Simulation summary

RbAu₂Br₇ [C2/c, monoclinic] (spin-unpolarized) was studied in r²SCAN+rVV10, where its formation enthalpy equals -0.6 eV atom⁻¹.

Within r2SCAN, Zr₃Be₅Zn [P6̄2m, hexagonal] is found to have a spin polarization of the current (negative for minority spin) of 0.0 %.

Ag3Au2In5Se10 [P1] was studied in HSE06, where its calculated direct gap E_g^dir equals 1.47 eV.

Ho₄OsAg₃ [Im3̄m, cubic] was studied in a learned potential, on a structure that the potential relaxed and DFT didn't, where its MLIP-relaxed volume (no DFT relaxation) equals 21.65 Å³ per atom, its formation energy from a machine-learning potential on its own relaxed structure without DFT relaxation equals -0.223 eV atom⁻¹ and its ΔE_MLIP vs. competing phases (MLIP-relaxed, not DFT-relaxed) equals 50 meV atom⁻¹.

CaCu5-type LaNi₅ [P6/mmm, hexagonal] was studied in r2SCAN, where its largest local moment equals 0.49 Bohr magnetons, its spontaneous magnetization equals 0.25 T, its magnitude of the spin polarization at the Fermi level equals 56 % and its energy by which FM order is favored over the best competing order equals 25 meV per magnetic atom.

Within r²SCAN+U, Co₃O₄ [I222, orthorhombic] is found to have a formation enthalpy of -1.0 eV atom⁻¹. Experiment gives Co3O4 (cobalt spinel) a formation enthalpy of -891 kJ/mol.

post-perovskite Mn₂O₃ was studied in r2SCAN, where its calculated direct gap E_g^dir equals 0.12 eV. Experiment gives Mn2O3 (ζ, perovskite, P-1) a band gap of 0.45 eV (direct).

Lu₂Ni₃P₄ [P4̄m2, tetragonal] was studied in r2SCAN, where its total magnetic moment per atom equals 0.0 Bohr magnetons per atom.

Within r²SCAN+rVV10, BiThN₂I [Cmcm, orthorhombic] is found to have a volume of 23 Å³ per atom.

Within r²SCAN+U, Na₂Fe₂MoO₅ [C2, monoclinic] is found to have a calculated direct gap E_g^dir of 1.43 eV.

Within r2SCAN, Rb₂K₄O₃ [P3̄m1, trigonal] is found to have a formation enthalpy of -1.1 eV atom⁻¹.

Within PBE0, CsTaF₆ [R3̄, rhombohedral] is found to have a volume of 20 Å³ per atom.

Within r²SCAN+rVV10, Ba₃Ga₂O₅Cl₂ [I4/mmm, tetragonal] is found to have a theoretical density of 5.80 g/cm^3, an energy relative to competing phases of 68 meV atom⁻¹ and a cohesive energy E_c of 5.14 eV atom⁻¹.

Within PBE, SrUAu6Si2 [P4mm] is found to have a formation enthalpy of -0.4 eV atom⁻¹.

Cr₆ZnAs₆Te [R3m, rhombohedral] was studied in r2SCAN, where its volume equals 18 Å³ per atom.

TaSbO₃ [P1, triclinic] (spin-unpolarized) was studied in r²SCAN+D4, where its theoretical density equals 7.61 g/cm^3.